Computed values

We ran PBEsol on a single Ir adatom on Pt(111) under 3% of biaxial tension (remark: functionals disagree on its spin) and found that its shortest adatom–Pt bond length at the saddle point of the hop with the lowest activation energy is 2.39 Å, its hTS of the easiest hop (zero at the clean surface's outermost atom) is 1.60 Å, its Bader charge in the transition state (TS) of the easiest hop is 0.09 e and its absolute value of the Hirshfeld-projected spin moment on the adatom, easiest-hop TS is 0.94 Bohr magnetons.